Q: What does PBEsol give for the band of the Si-H stretch of SiH bonded to three Si (5 modes per cell) at the reacting site before the step Si-H* + MoCl5 → Si-MoCl4* + HCl on Si(100)-(2×1) with the dangling bond of each dimer atom saturated by H (1.2 nm² cell)?
A: The average bond length for the stretching mode is 1.506 Å.

Task: estimate the r²SCAN+rVV10 result for the band of the O-H stretch of weakly hydrogen-bonded OH bonded to Si (one mode per cell) at the reacting site before the step O-H* + RuCp2 → O-Ru(C5H5)* + CpH on OH-terminated α-cristobalite SiO₂(101) with 4.9 single Si-OH groups per nm² (1.6 nm² cell).
Answer: average bond length for the stretching mode 0.968 Å, Cartesian spring constant between the bonded atoms along the internuclear axis 47.1 eV/Å² and H-bond contact distance between H and O 2.30 Å

Task: estimate the rev-vdW-DF2 result for the band of the antisymmetric N-H stretch of NH2 bonded to Mo (one mode per cell) at the reacting site after the step N-MoCl4* + NH3 → N-MoCl3(NH2)* + HCl (earlier: MoCl5 binds at N-H and loses Cl as HCl; one surface proton had also moved) on β-Si3N4(0001) with 6.0 NH2 and 6.0 NH per nm² (1.5 nm² cell) (remark: the product may have lower forms).
Answer: average bond length for the stretching mode 1.023 Å

Task: estimate the PBEsol result for the band of the symmetric Si-C stretch of CH3 bonded to Si (one mode per cell) at the reacting site after the step O-H* + SiMe3(NMe2) → O-SiMe3* + HNMe2 on ZrO₂(1̄11) (monoclinic, hydroxylated, 4.5 bridging OH/nm²) (1.3 nm² cell) (remark: the product may have lower forms).
Answer: average bond length for the stretching mode 1.872 Å

Q: What does rev-vdW-DF2 give for the band of the O-C stretch of CH3 bonded to O (the lower in wavenumber of 2 such; 2 modes per cell) at the reacting site after the step O-H* + Hf(OMe)4 → O-Hf(OMe)3* + MeOH on hydroxyl-covered (0001) face of alpha-Al₂O₃ with 15.3 bridged OH groups/nm² (1.4 nm² cell) (remark: the product may have lower forms)?
A: The average bond length for the stretching mode is 1.411 Å.